Simulation summary

Formula	Space group	Case	Theory	Remark	Result
Te1 V2	P4/nmm	S dopant on a Te site (S_Te), 1 in 8	r²SCAN+D3(BJ)	-	density of states N(E) averaged over approximately EF ± 0.4 eV 0.769 states/eV per atom
kagome potassium vanadium antimonide	-	-	TM	-	density of states N(E) averaged over approximately EF ± 0.4 eV 0.602 states/eV per atom
As2 Bi3 Sb1 Y6	P-1	La dopant on an Y site (La_Y) (next to 3 As and 3 Bi), 1 in 18	r²SCAN+SOC	-	density of states N(E) averaged over approximately EF ± 0.4 eV 0.163 states/eV per atom
Co2 Ir1 Ta2	P4/mbm	-	rSCAN	-	density of states N(E) averaged over approximately EF ± 0.4 eV 0.825 states/eV per atom
Mg1 Rh6 W1	P4/mmm	neutral interstitial C atom (C_i), 32-atom cell	OFR2	-	density of states N(E) averaged over approximately EF ± 0.4 eV 0.722 states/eV per atom
Al1 Cl5 Y4	P-1	neutral vacancy on the Y sublattice (V_Y) (next to 2 Al and 4 Cl), 30-atom cell	DFT-LDA	-	density of states N(E) averaged over approximately EF ± 0.4 eV 0.389 states/eV per atom
Ag6 Ca2 Zn1	P-3m1	-	DFT (PBEsol)	-	density of states N(E) averaged over approximately EF ± 0.4 eV 0.376 states/eV per atom
Al12 W1	Im-3	-	DFT (PBEsol)	doubtful	density of states N(E) averaged over approximately EF ± 0.4 eV 0.323 states/eV per atom
La8FeGa2	P-1	-	r2SCAN meta-GGA	-	density of states N(E) averaged over approximately EF ± 0.4 eV 0.907 states/eV per atom
Ir1 Pt3 Si4 Zr2	P-4m2	-	r2SCAN meta-GGA	-	density of states N(E) averaged over approximately EF ± 0.4 eV 0.195 states/eV per atom
Pt1 S2 Se2 Te1	P1	-	DFT-LDA	-	density of states N(E) averaged over approximately EF ± 0.4 eV 0.325 states/eV per atom
V5S8 (pentavanadium octasulfide)	C2/m	Fe dopant on a vanadium site (Fe_V) (site 1 of 3), 1 in 10	DFT (PBEsol)	-	density of states N(E) averaged over approximately EF ± 0.4 eV 0.665 states/eV per atom; spin polarization near the Fermi level 9.90 %; net spin magnetisation per cell 1.525 Bohr magnetons; largest single-site spin moment (m_max) 1.274 Bohr magnetons
Ti3VMn4	P4/mmm	-	TM	doubtful: the average over energy may be far from the value at the Fermi level itself, and can even change the other way	density of states N(E) averaged over approximately EF ± 0.4 eV 1.065 states/eV per atom
La1 N1 Rh2 Si2	I4/mmm	-	N12	-	density of states N(E) averaged over approximately EF ± 0.4 eV 0.447 states/eV per atom
Fe2CoNiPt2	Amm2	-	r2SCAN meta-GGA	-	density of states N(E) averaged over approximately EF ± 0.4 eV 0.505 states/eV per atom; spin polarization near the Fermi level -46.30 %; largest single-site spin moment (m_max) 3.237 Bohr magnetons; energy of mixing ΔE_mix (reference states: FeCoPt and FeNiPt, both in space group P63/mmc) -1.306 meV atom⁻¹
Fe2Se3 (diiron triselenide)	R-3c	-	r2SCAN meta-GGA	-	density of states N(E) averaged over approximately EF ± 0.4 eV 0.743 states/eV per atom